Simulation summary

r2SCAN+U gives Ni3MnCl8 in P2/m a formation energy of -1.19 eV per atom.
DFT-r2SCAN predicts that ScCrS2 in P-3m1 has a formation energy of -1.50 eV per atom.
r2SCAN+rVV10 predicts that Ag1 Cl6 Pt1 in No. 148 has a formation energy of -0.60 eV per atom.
DFT-r2SCAN gives Co1 Cr1 O6 Sm2 in No. 14 a formation energy of -2.88 eV per atom.
r2SCAN+U predicts that Ca2 Ni1 O6 Sb1 in No. 2 has a formation energy of -2.23 eV per atom.
DFT-r2SCAN gives H5 Mg1 Ta3 in No. 8 a formation energy of -0.18 eV per atom.
r2SCAN+U+rVV10 gives Co2FeCl6 in Pnnm a formation energy of -1.08 eV per atom.
DFT-PBE predicts that Cu1 La1 Sb2 in No. 129 has a formation energy of -0.73 eV per atom.